First-principles data

compound, symmetry, case, theory, energy of formation [eV per atom]
PtNiS2, No. 127, -, r2SCAN+rVV10, -0.4
Nb3N2, No. 167, -, r2SCAN, -1.1
Mg8GeSi3O16, No. 115, -, r2SCAN, -2.9
Bi5Pd4Y3Sr, No. 115, no spin, r2SCAN, -0.9
MgSb2SiTe6, No. 147, -, r2SCAN+rVV10, -0.3
Nb2AlC MAX phase, P63/mmc, -, r2SCAN, -0.6
TiSbO2, C2/c, -, r2SCAN+U, -2.4
IrInO, No. 14, -, r2SCAN, -1.0
Bi2GeS5, No. 166, -, r2SCAN+rVV10, -0.2
SnIrS4, Pbcm, -, r2SCAN+rVV10, -0.5
CrSrO2, No. 123, -, r2SCAN+U, -2.5
Ga2HfO5, Pnnm, -, r2SCAN, -2.6